compound	symmetry	system	functional	remark	result
Ba4MgCd3	Im-3m	-	HSE06 hybrid DFT	-	density of states within about 0.4 eV of the Fermi level 0.787 states/eV per atom; shear modulus (Hill average) 13.83 GPa; Young's modulus (Hill average) 33.06 GPa; highest zone-centre vibration of the computed cell 143.3 cm⁻¹; energy of mixing from BaMg and BaCd in the Pmma structure 4.967 meV/atom; Poisson's ratio (Hill average) 0.195
Ag3HfS4	P-43m	-	AM05	-	density of states within about 0.4 eV of the Fermi level 0.690 states/eV per atom
CrPt2	Fmmm	-	DFT (PBEsol)	doubtful: it relaxed to a cell whose proportions differ from the given one's by over 8%	density of states within about 0.4 eV of the Fermi level 0.728 states/eV per atom; largest spin moment on one atom 2.057 μB
ScHfMo4	F-43m	Ta substituting for Mo, 1 in 16	DFT (PBEsol)	-	density of states within about 0.4 eV of the Fermi level 0.855 states/eV per atom
ScV4Al8	I4/mmm	neutral Al vacancy (12-fold site), 26-atom cell	WC	-	density of states within about 0.4 eV of the Fermi level 0.809 states/eV per atom
FeBiO4	Cmmm	-	r2SCAN meta-GGA	-	density of states within about 0.4 eV of the Fermi level 0.123 states/eV per atom; spin polarisation near the Fermi level 64.48 %; largest spin moment on one atom 4.053 μB
Co3Fe2MnNi6	P2/m	-	HSE06 hybrid DFT	doubtful: the run may have ended in a false, metastable or unconverged electronic or spin state	density of states within about 0.4 eV of the Fermi level 0.259 states/eV per atom; spin polarisation near the Fermi level -20.07 %
Co8V5	R-3m	-	DFT (PBEsol)	-	density of states within about 0.4 eV of the Fermi level 1.170 states/eV per atom; spin polarisation near the Fermi level -18.04 %; shear modulus (Hill average) 123.2 GPa; Young's modulus (Hill average) 316.6 GPa; elastic constant C11 442.8 GPa; elastic constant C12 163.6 GPa